First-principles data

Fe1 Ga4 Ge2 Sc2 [No. 139] by HISS → volume per atom 16.8 Å^3/atom
wurtz-stannite Cu2ZnSiS4, +1.5% uniaxial strain along [001], other dimensions held by HSE06 hybrid DFT → absorption edge at α = 10 μm⁻¹ 4.152 eV, reflectance at 589 nm 18.02 %, refractive index at a wavelength of 589 nm 2.475, extinction coefficient at 589 nm 0.000, refractive index at a wavelength of 193 nm 2.616, extinction coefficient at 193 nm 1.331
C1 Hf1 N2 Ti3 [No. 1], -2.4% uniaxial strain along [100] by OFR2 → mean density of states in a window of roughly ±0.4 eV centred on EF 0.342 states/eV per atom
B3 Nb2 Zr2 [No. 12] by PET-OMat-S (machine-learned potential) → lowest optical phonon frequency at Γ (imaginary shown as negative) 157.9 cm⁻¹
Ag3 Al2 In1 Se6 [No. 82], at 6 GPa by r2SCAN meta-GGA → volume per atom 23.5 Å^3/atom
Bi2RuAlO6 [R-3m], on the lattice of Bi2RuFeO6 by PBEsol+U → mean density of states in a window of roughly ±0.2 eV centred on EF 0.338 states/eV per atom, near-EF spin polarization -91.99 %, highest spin moment of any atom 0.799 Bohr magnetons
Ca3 Hf1 O7 Ti1 [No. 107], at 8 GPa by SevenNet-l3i5 (machine-learned potential) → volume per atom 12.7 Å^3/atom
MnFe3Co3 [Fmm2] by MACE-MPA-0 (machine-learned potential) → lowest optical phonon frequency at Γ (imaginary shown as negative) 37.91 cm⁻¹